Computed values

Formula	Case	Method	Remark	Quadrupole coupling C_Q of ⁶⁷Zn [MHz]
non-crystalline InGaZnO<sub>4</sub> formed by cooling at 3 kelvin per picosecond	Zn atom (bonded to 4 O at 1.94 to 2.08 Å), no defects, quench #7	r2SCAN with semicore states	such values missed their lab check; a learned potential made the glass	24.1